| crystal | case | functional | remark | Ge–Si bond length [Å] | d_min(Ge–Ge) [Å] | longest Ge–Ge bond [Å] | substrate–adsorbate bond distance d(Ge–O) [Å] |
|---|---|---|---|---|---|---|---|
| bare Si0.5Ge0.5(100), with buckled dimers (p(2×2)) | surface Ge atom (bonded to Si and 2 Ge, and to O of the adsorbate; 0.6 Å below the adsorbate-free surface's top heavy atom) beside intact adsorbed O2, coverage 0.82 per nm² | r2SCAN+rVV10 | one random arrangement of the alloy; at best metastable, as a reacted form is lower | 2.36 | 2.43 | 2.45 | 1.88 |